{"compound": "Ba3InGa", "space_group": "C2/m", "method": "r2SCAN", "magnetization [T]": 0.009, "spin polarisation at the Fermi level [%]": -28}
{"compound": "Y5Ga4", "space_group": "C2/m", "method": "r2SCAN", "magnetization [T]": 0.073, "spin polarisation at the Fermi level [%]": 45}
{"compound": "FeNi8Pd3", "space_group": "Pm", "method": "r2SCAN", "magnetization [T]": 0.81, "spin polarisation at the Fermi level [%]": -70}
{"compound": "C26H28CoN6O8", "space_group": "P-1", "method": "r²SCAN+rVV10", "magnetization [T]": 0.055}
{"compound": "LiSr2RuO6", "space_group": "P21/c", "method": "r2SCAN", "magnetization [T]": 0.098, "spin polarisation at the Fermi level [%]": 99}
{"compound": "BiNiSe", "space_group": "Pmn21", "method": "r2SCAN", "magnetization [T]": 0.074, "spin polarisation at the Fermi level [%]": -16}
{"compound": "GaCr2Ti2S8", "space_group": "Imm2", "method": "r2SCAN", "magnetization [T]": 0.33, "spin polarisation at the Fermi level [%]": 61}
{"compound": "Y2MoCrC3", "space_group": "Cm", "method": "r2SCAN", "magnetization [T]": 0.11, "spin polarisation at the Fermi level [%]": 21}